bare TiN(100), ordered monolayer of the sulfonic acid C8H18O3S (R-SO3H → RSO3* + ½ H2, R = octyl) | rev-vdW-DF2 (remark: this kind of calculation missed its lab check) | grafting density giving the lowest per-molecule energy (of 3.2, 3.74 and 4.48) 3.20 molecules/nm²
clean GaN(101̄0), ordered monolayer of the sulfonic acid C18H38O3S (R-SO3H → RSO3* + H*, R = octadecyl, H* on a surface anion) | rev-vdW-DF2 (remark: this kind of calculation missed its lab check) | grafting density giving the lowest per-molecule energy (of 2.43, 3.04 and 4.06) 3.04 molecules/nm²
bare Ni(111), ordered monolayer of the carboxylic acid C12H25NO2 (R-COOH → RCOO* + ½ H2, R = 11-aminoundecyl) | optB88-vdW on rev-vdW-DF2 geometries (remark: this kind of calculation missed its lab check) | grafting density giving the lowest per-molecule energy (of 3.85, 4.81 and 5.5) 4.81 molecules/nm²
uncovered (110) surface of GeO₂ with the rutile structure, ordered monolayer of the phosphonic acid C18H39O3P (R-PO(OH)2 → RPO3H* + H*, R = octadecyl, H* on a surface anion) | r2SCAN+rVV10 on rev-vdW-DF2 geometries (remark: this kind of calculation missed its lab check; sensitive to the slab's thickness; at one density or more, not every molecule is bonded to the surface; at one density or more, protons moved, so the layer isn't quite the equation's product) | grafting density giving the lowest per-molecule energy (of 2.8, 3.74 and 4.2) 2.80 molecules/nm²
(111) face of bare palladium, ordered monolayer of the amine C10H6F17N (R-NH2 → RNH2*, R = 1H,1H,2H,2H-perfluorodecyl) | r2SCAN+rVV10 on rev-vdW-DF2 geometries (remark: this kind of calculation missed its lab check; r2SCAN+rVV10's magnetism here may be an artefact) | grafting density giving the lowest per-molecule energy (of 2.54, 3.05 and 3.81) 2.54 molecules/nm²
clean RuAl(110), ordered monolayer of the alkyne C8H6 (R-C≡CH → RCC* + ½ H2, R = phenyl) | rev-vdW-DF2 (remark: this kind of calculation missed its lab check; r2SCAN+rVV10's magnetism here may be an artefact) | preferred areal density based on per-molecule energy (3.19 versus 3.99) 3.99 molecules/nm²
uncovered (110) surface of TiO₂ with the rutile structure, ordered monolayer of the carboxylic acid C8H8O2 (R-COOH → RCOO* + H*, R = benzyl, H* on a surface anion) | r2SCAN+rVV10 on rev-vdW-DF2 geometries (remark: this kind of calculation missed its lab check; sensitive to the slab's thickness; at one density or more, not every molecule is bonded to the surface; at one density or more, protons moved, so the layer isn't quite the equation's product) | grafting density giving the lowest per-molecule energy (of 2.61, 3.49 and 5.23) 2.61 molecules/nm²
(111) face of bare rhodium, ordered monolayer of the phosphonic acid C11H23O3P (R-PO(OH)2 → RPO3H* + ½ H2, R = undec-10-enyl) | optB88-vdW on rev-vdW-DF2 geometries (remark: this kind of calculation missed its lab check) | grafting density giving the lowest per-molecule energy (of 3.22, 4.02 and 4.6) 4.02 molecules/nm²
pristine (001) facet of monoclinic-phase ZrO₂, ordered monolayer of the sulfonic acid C10H5F17O3S (R-SO3H → RSO3* + H*, R = 1H,1H,2H,2H-perfluorodecyl, H* on a surface anion) | optB88-vdW on rev-vdW-DF2 geometries (remark: this kind of calculation missed its lab check; at one density or more, includes a rearrangement of the surface) | grafting density giving the lowest per-molecule energy (of 1.86, 2.48 and 3.73) 3.73 molecules/nm²
unpassivated (101̄0) face of wurtzite ZnO, ordered monolayer of the carboxylic acid C12H22O2 (R-COOH → RCOO* + H*, R = undec-10-enyl, H* on a surface anion) | BEEF-vdW on rev-vdW-DF2 geometries (remark: this kind of calculation missed its lab check) | grafting density giving the lowest per-molecule energy (of 2.98, 3.98 and 4.47) 2.98 molecules/nm²